Computed values

underdense amorphous InGaZnO<sub>4</sub> of density 4.75 g/cm³, O atom (bonded to 1 In and 2 Ga; 2.72 Å from the defect) at an O vacancy (charge 0; the missing O was bonded to 2 In and 1 Ga; nearest metals Ga at 1.6 Å, In at 1.8 Å, In at 2.4 Å, Ga at 3.4 Å and In at 3.6 Å) by r2SCAN meta-GGA (remark: not checked against measurements; a learned potential made the glass; with the core hole its sign may differ) => initial-state oxygen 1s core-electron binding energy minus its mean value in the film without defects 0.33 eV, defect-induced initial-state shift in the O 1s binding energy of the same atom 0.14 eV